Calculated properties

Within HSE06 hybrid DFT, YAcWO6 [P312] is found to have a calculated E$_{g}$ (direct) of 4.69 eV, a calculated E$_{g}$ (with SOC) of 4.60 eV and a calculated smallest direct gap including spin–orbit coupling (SOC) of 4.60 eV.